First-principles data

Q: What does HSE06 on r2SCAN geometries give for an O atom (bonded to 4 In at 2.14 to 2.21 Å) in amorphous In-Ga-Zn oxide (In:Ga:Zn = 2:1:1) (defect-free, quenched sample 5) (remark: such values missed their lab check; a learned potential made the glass)?
A: The electric quadrupole coupling constant C_Q of the O-17 nucleus is 1.80 MHz.

Task: estimate the HSE06 on r2SCAN geometries result for an O atom (bonded to 2 Ga and 1 Zn; 2.83 Å from the defect) at interstitial H (charge -1; as H on metal; nearest metals Ga at 1.6 Å, Zn at 1.7 Å, Ga at 2.5 Å, Ga at 3.0 Å and In at 3.0 Å) in amorphous indium gallium zinc oxide with an atomic ratio of In:Ga:Zn = 2:3:1 (remark: such values missed their lab check; a learned potential made the glass; usually not the lowest form at this charge; includes a lasting rearrangement of the glass).
Answer: electric quadrupole coupling constant C_Q of the O-17 nucleus 6.41 MHz

Task: estimate the ωB97M-V/SMD//B3LYP-D4 with no outer waters result for the aqueous conversion of [Sc(H2PO4)(H2O)5]²⁺ (octahedral, singlet, ligand bound by 1 phosphoryl O, protonated at phosphoryl O ×2) to [Sc(H2PO4)(H2O)7]²⁺ (dodecahedral, singlet, ligand bound by 1 phosphoryl O, protonated at phosphoryl O ×2) (balanced by liquid water; ligand, in any protonation state: phosphate) (remark: not checked against measurements).
Answer: standard Gibbs energy difference (products − reactants) at 25 °C 20.4 kJ mol⁻¹

Task: estimate the RPBE//rev-vdW-DF2 result for O atom transfer from adsorbed MoOCl$_{2}$ to the Si-terminated (112) surface of tetragonal MoSi$_{2}$, leaving MoCl$_{2}$* (remark: this method puts whole depositions too far uphill).
Answer: ΔE$_{rxn}$ (species adsorbed separately) -0.72 eV

Q: What does r2SCAN+rVV10 give for β-Si$_{3}$N$_{4}$(0001) carrying OH at 6.0 per nm² and NH at 6.0 per nm², with 6.0 OH per nm² converted to F (lateral cell area of 1.50 nm²) (remark: the starting surface has a lower form)?
A: The initial mean Bader charge of surface Si later bonded to 1 added F is 3.25 e, the mean atoms-in-molecules (AIM) Bader charge after the modification for surface Si having 1 added F in its coordination shell is 3.27 e, the avg. Si-N back bond length, surface before modification, intact bonds, surface Si with 1 added F is 1.724 Å and the post-modification average Si–N back-bond distance (unbroken bonds) at surface Si sites with 1 added F is 1.709 Å.

Task: estimate the HSE06 on r2SCAN geometries result for an O atom (bonded to 3 In and 1 Zn at 1.99 to 2.23 Å) in amorphous indium gallium zinc oxide with an atomic ratio of In:Ga:Zn = 10:1:1 (no defects, quench #4) (remark: such values missed their lab check; a learned potential made the glass).
Answer: electric quadrupole coupling constant C_Q of the O-17 nucleus -2.96 MHz

Q: What does scalar-relativistic LDA give for a pair of neutral Mg and Ar atoms in vacuum (lowest state found, referenced to the free atoms) (remark: not checked against measurements)?
A: The interaction energy ΔE$_{int}$ at 0.125 Å is 10880.5 eV, the interaction energy ΔE$_{int}$ at 0.15 Å is 7969.4 eV, the interaction energy ΔE$_{int}$ at 0.2 Å is 4627.5 eV, the interaction energy ΔE$_{int}$ at 0.25 Å is 2906.4 eV, the interaction energy ΔE$_{int}$ at 0.3 Å is 1955.6 eV and the interaction energy ΔE$_{int}$ at 0.35 Å is 1398.0 eV.

Q: What does DFT-r2SCAN give for P on O's site in InGaZnO4 (P2/m) (Ga and Zn ordered in rows, charge +1, on the O site with 2 Ga at 1.90 Å and 2 Zn at 1.99 to 2.34 Å)?
A: The net atomic charge from Bader analysis for one O atom 4.8 Å from the center of the defect is -1.26 e.

Task: estimate the DFT-r2SCAN result for substitutional O (O_Si) in the off-centre configuration in Hf$_{2}$Si (I4/mcm).
Answer: relaxation volume in a 192-site supercell -0.1 Å³, nearest defect atom–Hf distance 2.07 Å and distance of the O defect atom from the centre of its site 1.10 Å

Q: What does rev-vdW-DF2 give for solid Ga(C6H14PSe2)3 (C6H14PSe2 has SMILES CC(C)P(=[Se])([Se-])C(C)C) (4 formula units per primitive cell of the P21/c molecular crystal) (remark: this method missed its lab check on differences between like compounds; the molecule's bonding changes as it leaves the crystal; this functional's sublimation energies depend on the pseudopotentials)?
A: The ΔE$_{sub}$ (static, no vibrations) is 207.9 kJ mol⁻¹, the ΔH$_{sub}$(298 K) estimated as ΔE$_{static}$ − 2RT is 202.9 kJ mol⁻¹, the static sublimation energy without molecular relaxation is 222.5 kJ mol⁻¹ and the negative of the intramolecular strain energy in the crystal is -14.6 kJ mol⁻¹.

Q: What does CCSD(T)//PBE0-D3(BJ) give for the gas-phase reaction GeH3Br → GeH3 + Br?
A: The bond dissociation enthalpy at 298 K is 340.5 kJ mol⁻¹.

Task: estimate the r2SCAN+rVV10//rev-vdW-DF2 result for Ir(cyclo[CCHCHCHCH])(CO)$_{2}$* dissociation to Ir(CO)$_{2}$* + cyclo[CCHCHCHCH]* over the Al/Ir-terminated (110) facet of IrAl (remark: the same calculation in rev-vdW-DF2 missed its lab check).
Answer: E$_{a}$ from the adsorbed reactant 1.16 eV

Task: estimate the HSE06 on r2SCAN geometries result for an O atom (bonded to 3 In; 3.57 Å from the defect) at an O vacancy holding one H (charge -1; as H on metal; the missing O was bonded to 2 In and 1 Ga; nearest metals In at 2.0 Å, In at 2.3 Å, Ga at 2.4 Å, Ga at 3.0 Å and Zn at 3.5 Å) in amorphous In-Ga-Zn oxide (In:Ga:Zn = 3:1:2) (remark: such values missed their lab check; a learned potential made the glass; metals trap two of the electrons, and in HSE06 such forms are almost never as stable as charge +1).
Answer: electric quadrupole coupling constant C_Q of the O-17 nucleus 6.12 MHz

Task: estimate the HSE06 ΔSCF on r2SCAN geometries result for O on C's site next to O on C's site in C (Fd-3m) (charge -2, atom: C with 3 C at 1.45 to 1.47 Å, 2.2 Å from the defect) (remark: such values missed their lab check).
Answer: C 1s core-electron binding energy shift (ΔCEBE) relative to the pristine lattice -5.75 eV

Task: estimate the PBEsol on r2SCAN geometries result for an Ru atom dissolved interstitially in amorphous SiBCN with 8% H content (Fermi level in the centre of the gap) (remark: not checked against measurements; the glass is a bond-switching model; the guest binds to a flaw of the glass in some cells).
Answer: lowest-energy charge state 0.00 e

Q: What does r2SCAN+rVV10//rev-vdW-DF2 give for the reaction RuCp2* + O* → Ru(Cp)* + cyclo[CH(O)CHCHCHCH]* on Ru(10-11) (remark: this method puts whole depositions too far uphill)?
A: The ΔE$_{rxn}$ (species adsorbed separately) is -1.87 eV.

Q: What does DD-RSH-CAM give for a substitutional H impurity at the As site (H$_{As}$) in cubic BAs (F$\bar{4}$3m)?
A: The q$_{max}$ (stable charge states) is 1 e and the lowest stable charge state is -1 e.

Task: estimate the PBE0-D3(BJ)//ωB97X-D3(BJ) result for the Fe(CO)$_{4}$⁻ + C$_{2}$H$_{4}$⁺ ion-pair channel of gas-phase Fe(C$_{2}$H$_{4}$)(CO)$_{4}$ under electron impact (remark: not checked against measurements; the double hybrid and the other functionals disagree).
Answer: thermodynamic threshold energy at 0 K 9.17 eV

Task: estimate the transition-state theory on r2SCAN+rVV10 result for the reaction Ru(tmm)(CO)3 → Ru(tmm)(CO)2* + CO (Ru(tmm)(CO)3 = tricarbonyl(trimethylenemethane)ruthenium) at a full inhibitor layer of bis(dimethylamino)dimethylsilane (bound by SiMe2(NMe2)2 + H* → SiC4H12N* + C2H7N; 1.7 per nm²), less one molecule per cell, on amorphous HfO2 with 6.7 OH per nm² (1.19 nm² cell, gas at 10 Pa) (remark: not checked against measurements; a spectator ligand has slipped on or left its metal; one patch of a glass that a learned potential made; with estimated vibrations).
Answer: Arrhenius E$_{a}$ of the reaction from the adsorbed state at 250 °C 1.78 eV, lg(A/s⁻¹) for the forward reaction of the adsorbed reactant, T = 250 °C 13.1, log10 of the surface reaction rate constant relative to the adsorbed state, k in s⁻¹, T = 250 °C -4.0, log10 of the backward rate constant (s⁻¹) at 250 °C 4.7 and log10 of the reaction probability per impingement at T = 250 °C -12.4

Q: What does scalar-relativistic r2SCAN give for a pair of neutral Na and Cs atoms in vacuum (lowest state found, referenced to the free atoms) (remark: not checked against measurements)?
A: The interaction energy ΔE$_{int}$ at 0.6 Å is 683.4 eV, the interaction energy ΔE$_{int}$ at 0.7 Å is 424.0 eV, the interaction energy ΔE$_{int}$ at 0.8 Å is 263.2 eV, the interaction energy ΔE$_{int}$ at 0.9 Å is 166.6 eV, the interaction energy ΔE$_{int}$ at 1 Å is 109.4 eV and the interaction energy ΔE$_{int}$ at 1.1 Å is 74.81 eV.

Task: estimate the DFT-PBEsol result for antipolar orthorhombic (Pbca) ZrO$_{2}$ doped with 6.25 cat.% Si (film constrained in plane to the (001) net of the polar phase, biaxially strained by -3%, own lowest-energy orientation, alloy modeled by one Zr$_{30}$Si$_{2}$O$_{64}$ SQS) (remark: not checked against measurements).
Answer: smallest of the three pseudocubic lattice parameters 4.887 Å, intermediate pseudocubic lattice parameter 5.131 Å and maximum pseudocubic lattice parameter 5.236 Å

Q: What does rev-vdW-DF2 with HSE06 band edges give for interstitial Au in h-BN (P63/mmc) (with the pure elements as reservoirs) (remark: a lower state may be missing; not checked against measurements)?
A: The defect formation energy at mid-gap is 4.62 eV and the ground-state defect charge for E$_{F}$ − E$_{V}$ = E$_{g}$/2 is 1 e.

Task: estimate the PBEsol ΔSCF on r2SCAN+rVV10 geometries result for a surface O atom (bonded to 5 Al; 2.2 Å below the adsorbate-free surface's top heavy atom; one of 2 alike) beside intact adsorbed AlEt3 on bare alpha-Al$_{2}$O$_{3}$ (0001) (surface coverage 0.73 nm⁻²) (remark: its lab check passed, but had no case like this; at best metastable, as a reacted form is lower).
Answer: O 1s core ionization energy (relative to the vacuum level of the surface with no adsorbate, calibrated using one experimental peak) 535.85 eV and O 1s BE shift from the substrate signal 0.38 eV

Q: What does r2SCAN ΔSCF on r2SCAN+rVV10 geometries give for a C atom (bonded to 2 H, C and Ru, and to Si of the surface) of intact adsorbed (2,4-dimethylpentadienyl)(ethylcyclopentadienyl)ruthenium on dried amorphous SiO$_{2}$ substrate with exposed, strained silicon sites and 1.4 × 10¹⁴ free OH groups per cm² (surface coverage 0.69 nm⁻²) (remark: its lab check passed, but had no case like this; one small patch, and a learned potential made the glass; the surface is metastable, as it has a lower form)?
A: The C 1s core ionization energy (relative to the vacuum level of the surface with no adsorbate, calibrated using one experimental peak) is 290.89 eV.

Q: What does r2SCAN ΔSCF on r2SCAN+rVV10 geometries give for a Cl atom (in Cl2Si; bonded to Si, and to Ir of the surface) of reacted Si2Cl6 (split into Cl2Si (on Ir), Cl3Si (on Ir) and Cl (on Ir)) on clean Ir(111) (surface coverage 0.98 nm⁻²) (remark: its lab check passed, but had no case like this; other products may be lower)?
A: The Cl 2p3/2 core-level binding energy (CLBE, Fermi-level reference, aligned to one measured peak) is 198.75 eV.

Q: What does r2SCAN+rVV10 give for Y in place of Hf paired with a vacancy of O at the 180° domain wall on (100) in polar orthorhombic (Pca21) Hf0.5Zr0.5O2 (with the tetragonal pattern kept and the polar layers in register, cations ordered in planes that alternate along c, charge +1, defect at (0, 0, 0) and (0.25, -0.25, 0.25) of the non-polar parent's cell, 3-fold O site, one defect per 51 Å² of wall) (remark: not checked against measurements; the defect changes its form as the wall passes; uncorrected for its images' field, which can attract the wall)?
A: The absolute energy difference between the two domains is 0.136 eV.

Q: What does LAK on r2SCAN geometries give for an In atom (neighbours O at 2.17, 2.19, 2.22, 2.24, 2.24 and 2.25 Å; nearest metal Ga at 2.93 Å; 2.3 Å from the defect) at interstitial H (charge +1; as a hydroxyl; nearest metals In at 2.3 Å, Ga at 2.6 Å, In at 2.6 Å, In at 2.7 Å and Ga at 2.9 Å) in amorphous indium gallium zinc oxide with an atomic ratio of In:Ga:Zn = 2:2:1 (remark: such values missed their lab check, which had only other elements; a learned potential made the glass)?
A: The C_Q(¹¹⁵In) is -110 MHz and the η$_{Q}$ is 0.18.

Task: estimate the ωB97M-V//r2SCAN+rVV10 result for SiH$_{2}$Cl$_{2}$ on a Ge(100)-(2×1) slab whose dimers each hold one OH and one H, with all OH on the same side of the row (molecularly adsorbed at 0.78 per nm²) (remark: not checked against measurements; at best metastable, as a reacted form is lower in r2SCAN+rVV10).
Answer: E$_{ads}$ (negative for stable adsorption) -0.63 eV

Q: What does RPBE give for Rh_3 on TiN(111):F, with F in all sites of the next N layer (most stable structure found, including reactions with the surface) (remark: the same calculation in r2SCAN+rVV10 missed its lab check; it reacts with the surface, and a lower structure may well be missing; an idealized termination)?
A: The average adatom–adatom binding energy per atom of the cluster, isolated-adatom reference (positive = attractive) is 1.10 eV, the energy per atom relative to the bulk metal is 2.30 eV and the cohesive energy per atom of the adsorbed cluster, including its bonding to the surface, vs. free atoms (positive = bound) is 2.69 eV.

Task: estimate the DFT-PBEsol result for BaTiO$_{3}$ in the perovskite structure with 1 Al and 1 F substituting for Ti and O, respectively, per 8 f.u. (lowest-energy configuration found, relaxed at zero stress, space group Cm, pseudocubic axes a ≤ b ≤ c, single domain, clamped, 0 K) (remark: the same calculation in r2SCAN+rVV10 missed its lab check; functionals disagree over twofold along one direction; the cell is polar, so this may be a frozen ferroelectric's response).
Answer: smallest eigenvalue of the static dielectric tensor 28.9, principal static dielectric constant ε$_{2}$ (ε$_{1}$ ≤ ε$_{2}$ ≤ ε$_{3}$) 146 and largest principal zero-frequency dielectric constant 187

Q: What does DFT-r2SCAN give for (O$_{2}$)_i in a-GaZnO (Ga:Zn = 2:1) (charge 0, as a triplet O2 molecule, with O bonded to Zn at 2.44 Å, and O bonded to no metal) (remark: a learned potential made the glass)?
A: The bond distance R_O–O is 1.210 Å, the highest harmonic vibrational frequency of the defect atoms (host fixed) is 1552 cm^-1 and the mean q$_{Bader}$ of that O is -0.05 e.

Q: What does PBEsol + Landauer transport give for interstitial S at the asymmetric 52.2° grain boundary (3 -4 0)/(2 -11 10) (Σ75) in fcc Cu (site ranked 33 of 62 from the most stable by a learned potential, 1.04 solute atoms per nm²) (remark: the same calculation in r2SCAN missed its lab check on pure metals' clean boundaries; the solute changed the boundary's structure)?
A: The change in specific resistance relative to the clean grain boundary is 0.103 fΩ m², the RA is 0.299 fΩ m², the mean electron reflection probability is 25.9 % and the Landauer conductance divided by cross-sectional area is 0.8665 ×10¹⁵ S/m².